DFT results

Q: What does r2SCAN meta-GGA give for a (100) slab of Sr2HfSnO6 (strontium hafnium tin oxide) (I4/m) (8.7 Å slab)?
A: The γ_surf is 1.40 J m⁻².

Task: estimate the RPBE+D3 result for Sb2SeTe2(010) surface (Cm) (6.3 Å slab) (remark: doubtful: it includes the strain energy of another functional's geometry).
Answer: γ_surf 0.58 J m⁻²

Q: What does MACE-MPA-0 (machine-learned potential) give for a (100) slab of FeNiB2 (iron nickel boride) (Pmn2_1) (4.6 Å slab)?
A: The γ_surf is 2.45 J m⁻².

Q: What does PET-OMAD-S (machine-learned potential) give for wurtzite gallium phosphide(10-10) surface (P6_3mc) (13.4 Å slab)?
A: The γ_surf is 0.76 J m⁻².
As measured, GaP (zinc-blende, F-43m) has a surface energy of 1.9 J/m² ((110) face).

Q: What does MACE-MPA-0 (machine-learned potential) give for a (010) slab of ZrTa2C3 (zirconium tantalum carbide) (Pmmn) (9.1 Å slab)?
A: The γ_surf is 1.94 J m⁻².

Task: estimate the DFT (PBE) result for a (110) slab of hawleyite (cadmium sulfide) (4.2 Å slab).
Answer: γ_surf 0.28 J m⁻²

Q: What does DFT (PBE) give for NiPdGeSi(100) surface (Pmn2_1) (7.0 Å slab)?
A: The γ_surf is 1.30 J m⁻².

Q: What does DFT (PBEsol) give for BaSiN2(001) surface (Cmce) (3.8 Å slab)?
A: The γ_surf is 1.29 J m⁻².